{"compound": "Cs₂SbOF₅", "space_group": "I4mm, No. 107", "method": "DFT (PBEsol)", "remark": "without LO-TO splitting", "highest zone-center phonon frequency [cm⁻¹]": 769}
{"compound": "HfRh3B", "space_group": "Pm-3m", "method": "N12-SX", "volume [Å³ per atom]": 13.7}